Computed values

Within rev-vdW-DF2, Zn(hfac) adsorbed on Ru(0001) (hfac: hexafluoroacetylacetonate) (remark: some starts fell apart, so it may be short-lived) is found to have a minimum adsorbate–surface Zn–Ru distance of 2.51 angstrom, a minimum adsorbate–surface O–Ru distance of 2.12 angstrom, a minimum adsorbate–surface C–Ru distance of 2.18 angstrom, a longest intra-adsorbate Zn-O bond length of 2.14 angstrom, a longest intra-adsorbate O-C bond length of 1.40 angstrom and a longest intra-adsorbate C-C bond length of 1.53 angstrom.
ZnEt2 adsorbed on bare RuAl(110) (coverage 1.00 per nm², intact) was studied in rev-vdW-DF2 (remark: at best metastable, as a reacted form is lower in r2SCAN+rVV10), where its shortest Zn-Ru bond length between adsorbate and surface equals 2.68 angstrom.